We ran r²SCAN on orthorhombic Ga3 Ge1 Y3 (No. 44) and found that its shear modulus is 56.1 GPa, its Young's modulus is 136 GPa, its Poisson ratio is 0.21, its density is 5.80 g/cm³, its hydrostatic bulk modulus is 76.8 GPa and its universal anisotropy index is 0.24.